DFT results

KCa2Cd2Sb3 in Pnma | r²SCAN+rVV10 shifted to the HSE06 gap | index of refraction for a-polarized light (589 nm): 3.99 | n<sub>b</sub>(589 nm): 4.01 | refractive index at 589 nm for light polarized along c: 4.19
GdGeSbO6 in P312 | r2SCAN | 4p orbital population per Ge atom (occupied states): 0.9 | centre of gravity of the occupied Ge 4p states with respect to the top of the valence band: -3.98 eV | 5s orbital population per Sb atom (occupied states): 0.7 | centre of gravity of the occupied Sb 5s states with respect to the top of the valence band: -7.41 eV | 5p orbital population per Sb atom (occupied states): 1.1 | centre of gravity of the occupied Sb 5p states with respect to the top of the valence band: -4.09 eV
La3RuGa2 in Pnma | r2SCAN | average Bader volume of La: 26.2 Å^3 | average Bader volume of Ru: 25.2 Å^3 | average Bader volume of Ga: 28.9 Å^3
Ru<sub>12</sub>Zn<sub>2</sub>P<sub>7</sub> in P-6 | r2SCAN | atomic volume: 13.7 Å³/atom
K<sub>4</sub>RuO<sub>4</sub> in I4/m | r2SCAN | average ruthenium spin moment with its induced spin polarisation included: 2 μ_B
KNiIrF<sub>6</sub> in Imma | r²SCAN+U | electron effective mass for density of states calculations: 10 m0 | effective density of states in the conduction band at 300 K: 8.4e+20 per cm³ | E(next same-spin CB) − E(lowest CB): 0.56 eV | hole mass: 6.5 m0 | m<sub>h</sub>* (DOS): 11 m0 | VB effective density of states at 300 K: 9.5e+20 per cm³
C<sub>6</sub>H<sub>14</sub>N<sub>4</sub>O<sub>6</sub> in P2<sub>1</sub>/c | r²SCAN+rVV10 | mean net atomic charge of C from Bader analysis: 1.38 e | mean net atomic charge of H from Bader analysis: 0.32 e | mean net atomic charge of O from Bader analysis: -1.26 e | mean net atomic charge of N from Bader analysis: -1.31 e
La<sub>8</sub>Ge<sub>5</sub>Se in I-4 | r2SCAN | average Bader volume of La: 25.0 Å^3 | average Bader volume of Ge: 35.1 Å^3 | average Bader volume of Se: 33.0 Å^3
FeCoAlSi in F-43m | r2SCAN | CIELAB lightness: 75 | a*: -1 | b*: 5 | C*<sub>ab</sub>: 6
WNi<sub>5</sub>Rh<sub>6</sub> in C2/m | r2SCAN | DOS(E<sub>F</sub>) (with SOC): 1.07 per eV per atom | spin-orbit-corrected cohesive energy E<sub>coh</sub>: 5.19 eV/atom
InO<sub>2</sub>H in Pnnm | r2SCAN | m<sub>e</sub>*: 0.27 m0
Sc2BiO in P4/nmm | r2SCAN | interband ε<sub>2</sub> averaged over 800–2500 nm: 14